Simulation summary

At the HSE06 on r2SCAN geometries level, an O atom (bonded to 2 In, 1 Ga and 1 Zn; 3.70 Å from the defect) at an O vacancy (charge +2; the missing O was bonded to 2 In and 1 Ga; nearest metals In at 2.3 Å, Ga at 2.9 Å, In at 3.0 Å, Ga at 3.7 Å and Ga at 3.8 Å) in am-InGaZnO$_4$ (remark: such values missed their lab check; a learned potential made the glass; the sign means little, as η is near 1) shows a ¹⁷O quadrupole coupling constant (C_Q) of 2.72 MHz.